Simulation summary

| Crystal | Case | Method | Remark | Net Nb growth per cycle (200 °C) [atoms/nm²] | Net Si growth per cycle (200 °C) [atoms/nm²] | Net Nb growth per cycle (300 °C) [atoms/nm²] | Net Si growth per cycle (300 °C) [atoms/nm²] | Net Nb growth per cycle (400 °C) [atoms/nm²] | Net Si growth per cycle (400 °C) [atoms/nm²] |
|---|---|---|---|---|---|---|---|---|---|
| thermal ALD of NbSi2 on Si-terminated NbSi2(10-12) from NbF5, then SiH3Cl | doses: 10 Pa for 2 s then 100 Pa for 10 s, with 5 s purges | a mean-field microkinetic model on r2SCAN+rVV10//rev-vdW-DF2 (worse than guessing on published processes) | this model missed its lab check; some by-products' volatility is assumed; saturation is unsure, as dense layers rebuild the surface; self-limited growth; the amount may depend on the film's assumed reach | 9.9 | 20 | 13 | 26 | 14 | 27 |